Simulation summary

Within rigid-ion Morse (force field), ordered Sn$_{0.5}$Ge$_{0.5}$O$_{2}$ in I$\bar{4}$m2, #119 (-1.6% (001) biaxial strain) is found to have an E(ε) − E(0) of 6.768 meV/atom and an average of the two in-plane principal stresses (tension taken as positive) of -5.845 GPa.
chalcopyrite AgInSe2 in I-42d (-4.5% uniaxial strain along [110], other dimensions held) was studied in GAM, where its calculated lowest direct band-gap energy E$_{dir}$ equals 0.278 eV. When unstrained AgInSe2 (I-42d) is measured, the band gap is 1.18 eV.
Within mTASK, strontium gold phosphide (Sr$_{2}$AuP) in R$\bar{3}$m, #166 is found to have a m$_{e}$* of 0.36 mₑ.
Within GGA-PBEsol, the W-Mo-Ru-Ir compound WMoRu$_{3}$Ir$_{3}$ in Amm2, #38 (remark: without LO-TO splitting) is found to have a highest-frequency Γ mode without LO–TO splitting of 250 cm^-1.
Within GGA-PBEsol, NiSbO$_{2}$ in C222$_{1}$, #20 (uniaxial [100] strain of +2%) is found to have a lowest q = 0 optical phonon frequency ν$_{opt}$ (minus sign if imaginary) of 69.25 cm^-1.
Within r²SCAN, AgGaSO$_{5}$ in C2/c, #15 is found to have a formation energy per atom of -1.37 eV/atom.
Hg$_{2}$SbI$_{2}$ in P$\bar{1}$, #2 was studied in PET-OMat-S+D3(BJ) (machine-learned potential), where its cell volume per atom equals 34.8 A^3/atom.
lutetium gallium oxide (LuGaO$_{3}$) in R32, #155 was studied in GGA-PBEsol, where its θ$_{D}$^el equals 432.0 K.
Within HSE, ordered ZnS$_{0.5}$Te$_{0.5}$ in I$\bar{4}$2d, #122 is found to have a calculated bandgap energy of 2.50 eV. Measurements on ZnS0.5Te0.5 (alloy) find a band gap of 2.36 eV.
Within HSE, In$_{2}$Al$_{2}$P$_{3}$As in Amm2, #38 is found to have a calculated lowest direct band-gap energy E$_{dir}$ of 2.212 eV.
Within BEEF-vdW, SbF$_{3}$ in Ama2, #40 is found to have a lowest q = 0 optical phonon frequency ν$_{opt}$ (minus sign if imaginary) of 53.63 cm^-1.
Within HSE, AlNb2Ru3 in P4/mmm is found to have a formation energy per atom of -0.65 eV/atom.
SrTiO3 in P21/m was studied in r2SCAN+D3(BJ)-ATM, where its average high-frequency dielectric constant equals 3.350 and its long-wavelength refractive index n$_{∞}$ averaged over polarisation directions equals 1.830. In experiments on SrTiO3 (Pm-3m), the electronic permittivity is 6.2 (from n squared). In experiments on SrTiO3 (phase not stated), the refractive index is 2.38 (4.2 to 300 K).
Within rVV10, BiRhI6 in C2 (-1.5% uniaxial strain along [100]) is found to have a cell volume per atom of 38.5 A^3/atom.
the Pd-Mg compound Pd$_{3}$Mg in I4/mmm, #139 was studied in PET-OMAD-S (machine-learned potential) (remark: without LO-TO splitting), where its highest-frequency Γ mode without LO–TO splitting equals 266 cm^-1.
Within r²SCAN, lanthanum silver silicide (LaAgSi) in I4$_{1}$md, #109 (+2.4% (001) biaxial strain) is found to have a lattice strain perpendicular to the (001) planes of -2.071 %.